A defect pair of a gallium vacancy and a hydrogen interstitial defect in GaN (gallium nitride) (charge +1, spin 3/2, about Cs symmetry, nucleus: Ga with 4 N at 1.93 to 1.94 Å, 1.94 Å from the atom with the most spin, mean of 2 alike, the lower in isotropic coupling's size of 2 such) was studied in DD-PBE0 on HSE06 geometries (remark: a state with opposed spins is lower; the ground state is unsure), where its ⁶⁹Ga nuclear quadrupole coupling eQV_zz/h equals 11.2 MHz and its ∫(ρ↑ − ρ↓) dV over the atom's Voronoi cell equals -0.004 electrons.

Within HSE06, a vacancy of Ga next to interstitial H in InGaZnO4 in P2/m (Ga and Zn ordered in rows, charge -1, spin 1/2, about C1 symmetry, nucleus: Ga with 5 O at 1.89 to 2.15 Å, 3.86 Å from the atom with the most spin) (remark: this charge is never the stable one) is found to have a ⁶⁹Ga nuclear quadrupole coupling eQV_zz/h of 6.72 MHz, a η of 0.58, a ∫(ρ↑ − ρ↓) dV over the atom's Voronoi cell of 0.001 electrons, a PAW-sphere s spin population of the atom of -0.001 electrons, a net p-electron spin within the atom's projector augmented-wave sphere of 0.001 electrons and a d-orbital spin population in the atom's PAW sphere of 0.001 electrons.